| crystal | symmetry | theory | result |
|---|---|---|---|
| Ga1 Nb4 Rh5 | Pmmm | r2SCAN meta-GGA | Nb 4d orbital occupancy per atom 4.1; occupied Nb 4d band center relative to the Fermi level -2.59 eV; Rh 4d orbital occupancy per atom 8.2; occupied Rh 4d band center relative to the Fermi level -3.01 eV; Ga 4s orbital occupancy per atom 1.1; occupied Ga 4s band center relative to the Fermi level -7.29 eV |
| Al1 Ga2 Pt4 Y1 | R-3m | r2SCAN meta-GGA | Ga 4p orbital occupancy per atom 2.3; occupied Ga 4p band center relative to the Fermi level -3.98 eV; Al 3p orbital occupancy per atom 2.1; occupied Al 3p band center relative to the Fermi level -5.31 eV |
| B1 Li1 Ra1 S3 | P2_1/c | r2SCAN meta-GGA | B 2p orbital occupancy per atom 2.3; S 3p orbital occupancy per atom 4.9; centroid of the occupied S 3p PDOS (E_VBM = 0) -2.14 eV |
| Ni2PtGe | P4/mmm | r2SCAN meta-GGA | Ni 3d orbital occupancy per atom 8.9; occupied Ni 3d band center relative to the Fermi level -1.80 eV; Pt 5d orbital occupancy per atom 9.0; occupied Pt 5d band center relative to the Fermi level -4.23 eV; Ge 4s orbital occupancy per atom 1.5; occupied Ge 4s band center relative to the Fermi level -9.74 eV |
| Ba2RhCuN | P4/mmm | r2SCAN+rVV10 | N 2p orbital occupancy per atom 4.2; occupied N 2p band center relative to the Fermi level -4.00 eV |
| Ir1 Nb6 Ti12 | R-3 | r2SCAN meta-GGA | Ti 3d orbital occupancy per atom 2.8; occupied Ti 3d band center relative to the Fermi level -1.23 eV; Nb 4d orbital occupancy per atom 4.5; occupied Nb 4d band center relative to the Fermi level -1.76 eV; Ir 5d orbital occupancy per atom 7.9; occupied Ir 5d band center relative to the Fermi level -3.58 eV |
| anti-Ruddlesden-Popper Ba4Sb2O | I4/mmm | r2SCAN+rVV10 | O 2p orbital occupancy per atom 5.3; centroid of the occupied O 2p PDOS (E_VBM = 0) -2.73 eV |
| kesterite copper zinc germanium selenide | - | r2SCAN meta-GGA | Cu 3d orbital occupancy per atom 9.8; centroid of the occupied Cu 3d PDOS (E_VBM = 0) -1.99 eV; Zn 3d orbital occupancy per atom 10; centroid of the occupied Zn 3d PDOS (E_VBM = 0) -7.43 eV; Ge 4s orbital occupancy per atom 1.4; centroid of the occupied Ge 4s PDOS (E_VBM = 0) -10.14 eV |
| Cu2 Mg1 Pd5 | I4/mmm | r2SCAN meta-GGA | Pd 4d orbital occupancy per atom 9.4; occupied Pd 4d band center relative to the Fermi level -2.68 eV; Cu 3d orbital occupancy per atom 9.8; occupied Cu 3d band center relative to the Fermi level -2.23 eV |
| Ba8 N2 Pt1 | C2/c | r2SCAN+rVV10 | Ba 5p orbital occupancy per atom 6.0; occupied Ba 5p band center relative to the Fermi level -14.15 eV; Pt 5d orbital occupancy per atom 9.5; occupied Pt 5d band center relative to the Fermi level -2.99 eV; N 2p orbital occupancy per atom 4.7; occupied N 2p band center relative to the Fermi level -2.08 eV |
| Cs4 O17 Pu3 Si4 | P1 | r2SCAN+U | Cs 5p orbital occupancy per atom 5.9; centroid of the occupied Cs 5p PDOS (E_VBM = 0) -6.85 eV; Pu 6d orbital occupancy per atom 1.5; centroid of the occupied Pu 6d PDOS (E_VBM = 0) -3.53 eV; Pu 5f orbital occupancy per atom 4.6; centroid of the occupied Pu 5f PDOS (E_VBM = 0) -1.70 eV |
| Ca2 F8 Hg1 Sr1 | Pmmm | r2SCAN meta-GGA | Hg 5d orbital occupancy per atom 9.9; centroid of the occupied Hg 5d PDOS (E_VBM = 0) -3.24 eV; F 2p orbital occupancy per atom 5.8; centroid of the occupied F 2p PDOS (E_VBM = 0) -1.76 eV |
| Ba1 Ge3 Na1 Nd1 O9 | P2_12_12_1 | r2SCAN meta-GGA | Ge 4p orbital occupancy per atom 1.0; centroid of the occupied Ge 4p PDOS (E_VBM = 0) -3.46 eV; O 2p orbital occupancy per atom 5.0; centroid of the occupied O 2p PDOS (E_VBM = 0) -1.70 eV |
| Ag1 Au6 Cr1 | P4/mmm | r2SCAN meta-GGA | Cr 3d orbital occupancy per atom 5.0; occupied Cr 3d band center relative to the Fermi level -1.47 eV; Ag 4d orbital occupancy per atom 9.9; occupied Ag 4d band center relative to the Fermi level -4.59 eV; Au 5d orbital occupancy per atom 9.7; occupied Au 5d band center relative to the Fermi level -4.49 eV |
| C2 K2 Pt1 | P-3m1 | r2SCAN meta-GGA | K 3p orbital occupancy per atom 6.0; centroid of the occupied K 3p PDOS (E_VBM = 0) -14.30 eV; Pt 5d orbital occupancy per atom 9.0; centroid of the occupied Pt 5d PDOS (E_VBM = 0) -1.98 eV; C 2p orbital occupancy per atom 3.3; centroid of the occupied C 2p PDOS (E_VBM = 0) -3.90 eV |
| Ba6 In5 Zn1 | Cmmm | r2SCAN meta-GGA | Ba 5p orbital occupancy per atom 6.0; occupied Ba 5p band center relative to the Fermi level -14.07 eV; Zn 3d orbital occupancy per atom 10; occupied Zn 3d band center relative to the Fermi level -7.29 eV; In 5s orbital occupancy per atom 1.7; occupied In 5s band center relative to the Fermi level -4.99 eV |
| Mg8 Sc1 Y2 | C2/m | r2SCAN meta-GGA | Y 4d orbital occupancy per atom 2.8; occupied Y 4d band center relative to the Fermi level -1.27 eV; Sc 3d orbital occupancy per atom 2.2; occupied Sc 3d band center relative to the Fermi level -1.04 eV |
| C6H12N2O4 | P2_1 | r2SCAN+rVV10 | N 2p orbital occupancy per atom 3.9; centroid of the occupied N 2p PDOS (E_VBM = 0) -5.99 eV |
| Ni1 Pd2 | C2/m | r2SCAN meta-GGA | Ni 3d orbital occupancy per atom 8.6; occupied Ni 3d band center relative to the Fermi level -2.37 eV; Pd 4d orbital occupancy per atom 9.3; occupied Pd 4d band center relative to the Fermi level -2.81 eV |
| Ce1 K2 Te4 U1 | P2/m | r2SCAN+rVV10 | K 3p orbital occupancy per atom 6.0; centroid of the occupied K 3p PDOS (E_VBM = 0) -14.77 eV; Ce 5d orbital occupancy per atom 1.8; Ce 4f orbital occupancy per atom 1.2; centroid of the occupied Ce 4f PDOS (E_VBM = 0) -0.69 eV; U 6d orbital occupancy per atom 2.0 |
| Ba3 N4 Np1 | Pmn2_1 | r2SCAN meta-GGA | Ba 5p orbital occupancy per atom 5.9; centroid of the occupied Ba 5p PDOS (E_VBM = 0) -12.98 eV; Np 6d orbital occupancy per atom 2.2; centroid of the occupied Np 6d PDOS (E_VBM = 0) -2.85 eV; Np 5f orbital occupancy per atom 3.9; centroid of the occupied Np 5f PDOS (E_VBM = 0) -1.52 eV |
| YRhPtZn | F-43m | r2SCAN meta-GGA | Zn 3d orbital occupancy per atom 10; occupied Zn 3d band center relative to the Fermi level -7.33 eV |
| Co3 Ir4 Ru1 | P4/mmm | r2SCAN meta-GGA | Co 3d orbital occupancy per atom 7.6; occupied Co 3d band center relative to the Fermi level -2.82 eV; Ru 4d orbital occupancy per atom 7.1; occupied Ru 4d band center relative to the Fermi level -3.44 eV; Ir 5d orbital occupancy per atom 7.9; occupied Ir 5d band center relative to the Fermi level -3.65 eV |
| O3 Sn1 Ti1 | I4/m | r2SCAN+rVV10 | Ti 3d orbital occupancy per atom 2.0; centroid of the occupied Ti 3d PDOS (E_VBM = 0) -4.54 eV; Sn 5s orbital occupancy per atom 1.6; centroid of the occupied Sn 5s PDOS (E_VBM = 0) -4.16 eV; Sn 5p orbital occupancy per atom 1.1; centroid of the occupied Sn 5p PDOS (E_VBM = 0) -3.45 eV |
| Ag1 Cu1 F6 Fr2 | I4/mmm | r2SCAN meta-GGA | Ag 4d orbital occupancy per atom 9.8; centroid of the occupied Ag 4d PDOS (E_VBM = 0) -1.28 eV; Cu 3d orbital occupancy per atom 8.8; centroid of the occupied Cu 3d PDOS (E_VBM = 0) -3.54 eV; F 2p orbital occupancy per atom 5.7; centroid of the occupied F 2p PDOS (E_VBM = 0) -2.75 eV |
| Al1 Ga1 Pd2 Sr1 | P4/nmm | r2SCAN meta-GGA | Al 3p orbital occupancy per atom 2.2; occupied Al 3p band center relative to the Fermi level -2.63 eV |
| Cl1 O3 Se1 Tm1 | Pnma | r2SCAN meta-GGA | Tm 5d orbital occupancy per atom 1.2; centroid of the occupied Tm 5d PDOS (E_VBM = 0) -2.73 eV; Se 4p orbital occupancy per atom 2.1; centroid of the occupied Se 4p PDOS (E_VBM = 0) -4.59 eV; Cl 3p orbital occupancy per atom 5.5; centroid of the occupied Cl 3p PDOS (E_VBM = 0) -1.16 eV |
| Cl6 Cu1 Rb1 V1 | C2 | r2SCAN+U+rVV10 | Rb 4p orbital occupancy per atom 6.0; centroid of the occupied Rb 4p PDOS (E_VBM = 0) -9.47 eV; Cu 3d orbital occupancy per atom 9.4; centroid of the occupied Cu 3d PDOS (E_VBM = 0) -2.21 eV; V 3d orbital occupancy per atom 3.4; centroid of the occupied V 3d PDOS (E_VBM = 0) -1.89 eV |
| RaGdCl5 | C2/c | r2SCAN+rVV10 | Gd 5d orbital occupancy per atom 1.6; Gd 4f orbital occupancy per atom 7.1; centroid of the occupied Gd 4f PDOS (E_VBM = 0) -3.73 eV; Cl 3p orbital occupancy per atom 5.6; centroid of the occupied Cl 3p PDOS (E_VBM = 0) -1.70 eV |
| LaRuO4F | C2/m | r2SCAN meta-GGA | O 2p orbital occupancy per atom 4.7; centroid of the occupied O 2p PDOS (E_VBM = 0) -3.86 eV; F 2p orbital occupancy per atom 5.5; centroid of the occupied F 2p PDOS (E_VBM = 0) -3.77 eV |
| Cr1 K6 P4 | P6_3mc | r2SCAN+rVV10 | K 3p orbital occupancy per atom 6.0; centroid of the occupied K 3p PDOS (E_VBM = 0) -14.50 eV; Cr 3d orbital occupancy per atom 5.1; centroid of the occupied Cr 3d PDOS (E_VBM = 0) -2.14 eV; P 3p orbital occupancy per atom 4.3; centroid of the occupied P 3p PDOS (E_VBM = 0) -1.45 eV |
| La2Ag15In2 | R-3m | r2SCAN meta-GGA | La 5d orbital occupancy per atom 2.2; occupied La 5d band center relative to the Fermi level -2.15 eV; La 4f orbital occupancy per atom 0.1; occupied La 4f band center relative to the Fermi level -2.08 eV; Ag 4d orbital occupancy per atom 9.8; occupied Ag 4d band center relative to the Fermi level -4.86 eV |